First-principles data

GGA-PBEsol predicts that Ba4SiI4 (C2/m) has a density of 4.323 g/cm³, a mean distance to the nearest neighbour of 3.333 Å, a lattice constant a of 16.64 Å, a lattice constant b of 4.880 Å, a lattice constant c of 11.77 Å and a β of the conventional cell of 119.2 °.

GGA-PBEsol gives ZrS2 (Pca21) a density of 4.422 g/cm³, a mean distance to the nearest neighbour of 2.515 Å, a lattice constant a of 6.377 Å, a lattice constant b of 6.014 Å, a lattice constant c of 6.084 Å and a mean distance from the S site to its first shell of neighbours of 2.605 Å. In the lab, ZrS2 (C6 (CdI2 type), P-3m1) shows a density of 3.87 g/cm³ (298 K).

GGA-PBEsol predicts that Li5CuO2Te (P4/mmm) has a density of 3.331 g/cm³, a mean distance to the nearest neighbour of 2.052 Å, a lattice constant a of 4.015 Å, a lattice constant c of 7.974 Å and a mean distance from the Li site to its 2 nearest neighbours of 2.056 Å.

GGA-PBEsol gives Cd3ZnTe2Se2 (Cm) (P1 configuration, 50% heteroatomic pairs) a density of 5.749 g/cm³, a mean distance to the nearest neighbour of 2.572 Å, a lattice constant a of 12.29 Å, a lattice constant b of 8.752 Å, a lattice constant c of 8.759 Å and a β of the conventional cell of 90.02 °.

r²SCAN predicts that HgIn4Sb4Se (R3m) has a density of 5.942 g/cm³, a mean distance to the nearest neighbour of 2.769 Å, a lattice constant a of 4.610 Å, a lattice constant c of 55.85 Å and a mean distance from the Se site to its 4 nearest neighbours of 2.773 Å.

r²SCAN gives ZrNb3N4 (Pm-3m) a density of 8.000 g/cm³, a mean distance to the nearest neighbour of 2.228 Å, a lattice constant a of 4.455 Å and a mean distance from the Nb site to its 6 nearest neighbours of 2.228 Å.

GGA-PBEsol gives Co2Ir4GaAl (P4/mmm) a density of 15.59 g/cm³, a mean distance to the nearest neighbour of 2.570 Å, a lattice constant a of 4.198 Å, a lattice constant c of 5.942 Å and a mean distance from the Co site to its 8 nearest neighbours of 2.572 Å.

HSE gives Cs3RbK2Bi2 (P3m1) a density of 3.831 g/cm³, a mean distance to the nearest neighbour of 3.836 Å, a lattice constant a of 6.367 Å, a lattice constant c of 12.11 Å and a mean distance from the Bi site to its 11 nearest neighbours of 4.022 Å.

r²SCAN+D3(BJ) predicts that SbP3Se6 (P2_1/m) has a density of 4.691 g/cm³, a mean distance to the nearest neighbour of 2.398 Å, a lattice constant a of 11.48 Å, a lattice constant b of 3.689 Å, a lattice constant c of 12.05 Å and a β of the conventional cell of 107.3 °.

r²SCAN predicts that CoZr4N5 (I4/m) (remark: not the ground state) has a density of 7.020 g/cm³, a mean distance to the nearest neighbour of 2.233 Å, a lattice constant a of 7.184 Å, a lattice constant c of 4.527 Å and a mean distance from the Co site to its 6 nearest neighbours of 2.304 Å.

r²SCAN predicts that Cr2GaN (R3m) has a density of 6.671 g/cm³, a mean distance to the nearest neighbour of 2.177 Å, a lattice constant a of 2.899 Å, a lattice constant c of 19.25 Å and a shortest distance from Ga to another atom of 2.660 Å. In experiments on Cr2GaN (hexagonal, P63/mmc), the density is 6.82 g/cm³ (calculated from lattice parameters).

r²SCAN gives Sr2Ta2O7 (C2/m) a density of 5.464 g/cm³, a mean distance to the nearest neighbour of 1.974 Å, a lattice constant a of 6.834 Å, a lattice constant b of 10.38 Å, a lattice constant c of 5.688 Å and a β of the conventional cell of 102.0 °.

r²SCAN gives CaZrN2 (I-42d) a density of 3.966 g/cm³, a mean distance to the nearest neighbour of 2.164 Å, a lattice constant a of 5.525 Å, a lattice constant c of 8.740 Å and a mean distance from the Ca site to its 4 nearest neighbours of 2.417 Å.

r²SCAN+D3(BJ) gives La2NBr2 (P-3m1) a density of 5.706 g/cm³, a mean distance to the nearest neighbour of 2.799 Å, a lattice constant a of 3.893 Å, a lattice constant c of 10.02 Å and a mean distance from the N site to its 6 nearest neighbours of 2.645 Å.

r²SCAN gives Mn4Se2STe (I-42m) (remark: not the ground state) a density of 4.210 g/cm³, a mean distance to the nearest neighbour of 2.519 Å, a lattice constant a of 5.973 Å, a lattice constant c of 11.88 Å and a mean distance from the Mn site to its 4 nearest neighbours of 2.586 Å.

r²SCAN gives CoCu4Sn7 (Cmm2) a density of 8.062 g/cm³, a mean distance to the nearest neighbour of 2.655 Å, a lattice constant a of 5.262 Å, a lattice constant b of 9.585 Å, a lattice constant c of 9.344 Å and a mean distance from the Sn site to its first shell of neighbours of 3.069 Å.

GGA-PBEsol gives Dy2SbO2 (I4/mmm) a density of 8.378 g/cm³, a mean distance to the nearest neighbour of 2.456 Å, a lattice constant a of 3.811 Å, a lattice constant c of 13.07 Å and a mean distance from the Dy site to its 4 nearest neighbours of 2.207 Å.

GGA-PBEsol gives Ba2BiTaO6 (C2/m) a density of 8.131 g/cm³, a mean distance to the nearest neighbour of 2.161 Å, a lattice constant a of 10.39 Å, a lattice constant b of 6.010 Å, a lattice constant c of 6.089 Å and a β of the conventional cell of 125.2 °.

r²SCAN+rVV10 gives Si2S3 (P-31m) a density of 2.633 g/cm³, a mean distance to the nearest neighbour of 2.203 Å, a lattice constant a of 5.928 Å, a lattice constant c of 6.314 Å and a mean distance from the S site to its 3 nearest neighbours of 2.372 Å.

r²SCAN predicts that MoV3S6Se2 (C2/m) has a density of 4.607 g/cm³, a mean distance to the nearest neighbour of 2.384 Å, a lattice constant a of 11.61 Å, a lattice constant b of 6.787 Å, a lattice constant c of 6.664 Å and a β of the conventional cell of 124.7 °.

GGA-PBEsol predicts that Y6O6TeS2 (P-31m) has a density of 5.378 g/cm³, a mean distance to the nearest neighbour of 2.366 Å, a lattice constant a of 6.587 Å, a lattice constant c of 6.749 Å and a mean distance from the Y site to its 4 nearest neighbours of 2.266 Å.

HSE predicts that RbLiAg2Se2 (C2/m) has a density of 3.859 g/cm³, a mean distance to the nearest neighbour of 2.650 Å, a lattice constant a of 9.955 Å, a lattice constant b of 6.018 Å, a lattice constant c of 6.695 Å and a β of the conventional cell of 89.84 °.

GGA-PBEsol predicts that NaAgIn2Se4 (Ama2) has a density of 4.901 g/cm³, a mean distance to the nearest neighbour of 2.582 Å, a lattice constant a of 8.572 Å, a lattice constant b of 8.834 Å and a lattice constant c of 12.11 Å.

GGA-PBEsol gives FeIn2SnO6 (R-3) (spins alternating (10-11) planes) a density of 6.718 g/cm³ and a mean distance to the nearest neighbour of 2.093 Å.

r²SCAN+D3(BJ) gives C10H6O6 (C2/c) (at 0.5 gigapascals) a density of 1.770 g/cm³, a mean distance to the nearest neighbour of 1.172 Å and a longest distance from H to its first shell of neighbours of 1.077 Å.

r²SCAN predicts that Li3In (I4/mmm) has a density of 3.075 g/cm³, a lattice constant a of 4.697 Å, a lattice constant c of 6.641 Å and a mean distance from the Li site to its 12 nearest neighbours of 3.024 Å.

GGA-PBEsol predicts that AlAs (Cmcm) has a density of 4.677 g/cm³, a mean distance to the nearest neighbour of 2.618 Å, a lattice constant a of 5.258 Å, a lattice constant b of 5.254 Å, a lattice constant c of 5.240 Å and a mean distance from the As site to its 5 nearest neighbours of 2.624 Å. Experimentally, AlAs (zincblende, F-43m) has a density of 3.717 g/cm³ (300 K).

GGA-PBEsol predicts that Li5MnPt6 (Immm) (ferromagnetic (110) sheets with alternating magnetization) has a density of 12.99 g/cm³ and a mean distance to the nearest neighbour of 2.606 Å.

GGA-PBEsol gives Nd2InGa (P4/mmm) a density of 7.666 g/cm³, a mean distance to the nearest neighbour of 3.174 Å, a lattice constant a of 3.685 Å, a lattice constant c of 7.545 Å and a mean distance from the Nd site to its 14 nearest neighbours of 3.431 Å.

r²SCAN gives TaCo2 (Cmmm) a density of 13.30 g/cm³, a mean distance to the nearest neighbour of 2.517 Å, a lattice constant a of 3.660 Å, a lattice constant b of 11.41 Å, a lattice constant c of 3.575 Å and a mean distance from the Co site to its 12 nearest neighbours of 2.591 Å. As measured, TaCo2 (α, MgZn2 type, P63/mmc) has a density of 12.73 g/cm³ (X-ray density, X-ray diffraction).

r²SCAN gives SrZn2Ga2 (P4/nmm) a density of 5.888 g/cm³, a mean distance to the nearest neighbour of 2.716 Å, a lattice constant a of 4.308 Å, a lattice constant c of 10.88 Å and a mean distance from the Zn site to its first shell of neighbours of 2.589 Å.

r²SCAN predicts that PtAl4Ga (P4/mmm) has a density of 5.845 g/cm³, a mean distance to the nearest neighbour of 2.551 Å, a lattice constant a of 4.201 Å, a lattice constant c of 6.001 Å and a mean distance from the Ga site to its 8 nearest neighbours of 2.629 Å.